Simulation summary

With r2SCAN+SOC, we obtain for Ba3SrPd2Ag6Ga8 (Fmm2) (remark: doubtful: it includes the strain energy of another functional's geometry) a formation energy of -0.40 eV/atom.